Calculated properties

r2SCAN meta-GGA predicts that an In atom (bonded to 5 O at 2.04 to 2.28 Å) in amorphous In-Ga-Zn-O (In:Ga:Zn = 2:2:1) (pristine structure from quench run 4) (remark: such values missed their lab check, which had only other elements; a learned potential made the glass) has a ¹¹⁵In NMR quadrupolar coupling parameter C_Q of -218 MHz and a quadrupolar asymmetry of 0.81.

binary-encounter-Bethe (BEB) theory on Hartree-Fock orbitals with an ωB97M-V threshold predicts that gaseous Sn(iPr)(NMe2)3 (name: tris(dimethylamido)(isopropyl)tin) (remark: not checked against measurements) has a maximum total electron ionization cross section σ_max of 35.5 Å² and an incident electron energy at maximum ionization cross section of 74 eV.